A (010) slab of copper(II) hydroxyfluoride [No. 14] (terminated by CuF over OH) was studied in r2SCAN+rVV10, where its empty surface states below conduction bottom equals 0.35 eV and its tensile surface stress averaged over directions equals -0.2 N/m.
A (110) slab of Nb8SrO14 [No. 55] (terminated by Sr2O2 over Nb, from the bulk band edges) was studied in HSE06, where its electron affinity equals 2.8 eV.
Within r2SCAN, the (10-10) surface of hexagonal FeGe [P6/mmm] (ending in half a plane of FeGe over Ge) is found to have a surface energy of 1.3 J/m2.
ErP [Fm-3m] was studied in r2SCAN, where its nearest neighbours (Er–P) equals 2.80 Å.
Within r2SCAN, the (11-2) surface of Hf4AlSi4 [C2/m] (ending in Al over Si and, on the other side, ending in Si over Hf) is found to have a mean surface energy of 1.55 J/m² and a mean tensile surface stress averaged over directions of 2.0 N/m.
Within r2SCAN with HSE06 band edges, an As-site vacancy (V_As) in AlZnAsS [No. 160] (remark: further charges may be stable) is found to have a transition level above valence band (+3/+1) of 0.25 eV, a transition level below conduction band (+3/+1) of 2.02 eV, a transition level above valence band (+1/-1) of 1.22 eV and a transition level below conduction band (+1/-1) of 1.05 eV.
Ru vacancy in RuIn3 [P42/mnm] (in the growth that favours it most) was studied in r2SCAN with HSE06 band edges, where its formation energy with Fermi level at valence band top (charge -2) equals 1.74 eV.
C18H10FeN6Pd [No. 58] was studied in r2SCAN+rVV10, where its nearest neighbours (C–H) equals 1.07 Å, its nearest neighbours (C–N) equals 1.16 Å, its nearest neighbours (C–C) equals 1.21 Å, its nearest neighbours (Fe–N) equals 1.89 Å and its nearest neighbours (Pd–C) equals 1.98 Å.